Computed values

When electron-attachment-induced dissociation of gaseous FeS into S⁻ and a neutral iron atom is calculated with PBE0-D3(BJ)//ωB97X-D3(BJ) (remark: not checked against measurements), the thermochemical onset at 0 K is 1.31 eV.
When an O atom (bonded to 1 In and 2 Zn; 3.52 Å from the defect) at an O vacancy holding one H (charge +1; as H on metal; the missing O was bonded to 3 In; nearest metals In at 2.0 Å, In at 2.2 Å, In at 2.2 Å, Ga at 3.0 Å and Zn at 3.1 Å) in amorphous phase of In-Ga-Zn-O with 4:2:3 cation stoichiometry is calculated with DFT-r2SCAN (remark: not checked against measurements; a learned potential made the glass; without the cell's charged background, about 0.2 eV higher per unit of positive charge; with the core hole its sign may differ), the ΔEB(O 1s, initial state) with respect to the pristine-film O average is -0.11 eV and the initial-state ΔBE(O 1s) vs. the same atom without the defect is 0.08 eV.
We ran r2SCAN-D4//ωB97X-D3(BJ) on gaseous Hf(MeCp)(NMe2) (name: (dimethylamido)(methylcyclopentadienyl)hafnium) (remark: a ground state's spin is unsure) and found that its singlet–triplet electronic energy gap (ET − ES) is -0.02 eV.
When the gas-phase dissociation Mg(NEt2)(OH) → Mg(NEt2) + OH is calculated with B2GP-PLYP-D3(BJ)//ωB97X-D3(BJ) (remark: not checked against measurements), the D_0 is 4.71 eV.
When Sc-doped monoclinic Hf0.5Zr0.5O2 (P21/c) with Sc on 18.8% of cation sites and charge-compensating vacancies on 4.69% of O sites (cell and ions relaxed to zero stress, single Hf13Zr13Sc6O61 SQS cell) is calculated with DFT (LDA) (remark: not checked against measurements), the orientationally averaged ε∞ is 4.99.
When gaseous Co(tBu-dad)⁻ (quintet, anion of: (1,4-di-tert-butyl-1,4-diazabutadiene)cobalt) is calculated with B2GP-PLYP-D3(BJ)//ωB97X-D3(BJ) (remark: the triplet is spin-contaminated, so the true gap may differ much; a ground state's spin is unsure), the triplet–quintet electronic energy gap, E(triplet) − E(quintet) is 0.30 eV.
We ran ωB97M-V/C-PCM//B3LYP-D4 on Ga(OH)2(H2O)–NHGa(OH)2(H2O) + H3O⁺(aq) (Ga–N acid hydrolysis, GaN cluster model) (hydrolytic pathway, 1 M etchant, 3 added explicit waters) (remark: this method missed its lab check; the change with temperature is unreliable; the metal has fewer neighbors than in many solids, so may react far more easily than its film; the metal may hold too few waters; ωB97M-V's barriers on metals are below measured ones; forms with a further bridge, which can be much lower, were left out) and found that its log10 of the pseudo-first-order Eyring rate constant per bond in s⁻¹ at 80 °C and 1 mol/L etchant is 4.4 and its log10 of the pseudo-first-order Eyring rate constant per bond in s⁻¹ at 160 °C and 1 mol/L etchant is 5.3.
When a Zn atom (neighbours O at 1.90, 1.97, 2.00 and 2.17 Å; nearest metal Zn at 2.95 Å; 4.84 Å from the defect) at an O vacancy (charge +1; the missing O was bonded to 1 In, 1 Ga and 1 Zn; nearest metals Ga at 1.8 Å, Zn at 2.1 Å, In at 2.4 Å, Zn at 3.3 Å and Zn at 3.8 Å) in amorphous In-Ga-Zn oxide (In:Ga:Zn = 5:1:6) is calculated with DFT-r2SCAN (remark: not checked against measurements; a learned potential made the glass; it may ionize in a larger cell; the isotropic part lacks core polarization; this form is never the stable one in HSE06), the isotropic value of the ⁶⁷Zn hyperfine A tensor is 18.7 MHz, the ⁶⁷Zn hyperfine principal value (smallest in magnitude) is 17.6 MHz, the intermediate-magnitude principal value of the ⁶⁷Zn hyperfine tensor is 18.0 MHz and the principal ⁶⁷Zn HFCC (largest in magnitude) is 20.7 MHz.